Simulation summary

Compound; Theory; Energy from the start [eV]
Si: silicon with 1 C and 4 O added, structure 72ddc9; r²SCAN; -4.67
HfO2: monoclinic HfO2 with 1 Si and 2 H added, and 1 Hf and 1 O removed, in charge state −2, structure 8388d7; PBEsol; -0.48